Crystal  Space group  Method  Result
monoclinic Pa₂O₃Cl₄  C2/m, monoclinic  r2SCAN+rVV10  density 5.23 g/cm^3; cohesive energy Ec 6.06 eV atom⁻¹
Ba2PdH6  Cmce  DFT-r2SCAN  ion-clamped dielectric constant (r²SCAN) 5.99